Calculations on the (1 1 0) monoclinic Cs3 Si1 Te3 surface [C2/m] with DFT-r2SCAN yield an E_surf of 0.2 J/m^2.

With DFT-r2SCAN, we obtain for the (10-13) hexagonal Al1 Ni4 Si3 surface [P-6m2] (NM calculation) an E_surf of 1.6 J/m^2.